Computed values

r2SCAN on HSE06 geometries run on w-AlN, complex formed by Ti incorporated on the Al sublattice and Zr incorporated on the Al sublattice, charge -1, spin 1/2, about Cs symmetry, nucleus: Al with 4 N at 1.85 to 1.91 Å, 4.08 Å from the atom with the most spin, mean of 2 alike (remark: the ground state is unsure) finished: aluminum-27 nuclear quadrupole coupling eQV_zz/h = -2.51 MHz, net spin within the atom's Voronoi cell = 0.023 electrons